Simulation summary

crystal & theory & remark & thermochemical threshold energy at 0 K [eV] \\
\hline
the gas-phase dissociative ionization e⁻ + SbCl2(NCO) → SbCl2⁺ + NCO + 2 e⁻ & ωB97M-V//ωB97X-D3(BJ) & not checked against measurements & 11.64 \\
gas-phase ion-pair formation e⁻ + Ti(NMe2)2(OH) → Ti(NMe2)2⁺ + OH⁻ + e⁻ & PBE0-D3(BJ)//ωB97X-D3(BJ) & not checked against measurements & 9.25 \\
reaction TeOBr$_2$(g) + e⁻ → TeBr$_2$⁻(g) + O(g) & CCSD(T)//ωB97X-D3(BJ) & not checked against measurements & 0.94 \\
ionizing collision of an electron with a free SF$_2$Br molecule producing SFBr + F⁺ + 2e & CCSD(T)//ωB97X-D3(BJ) & not checked against measurements & 19.29 \\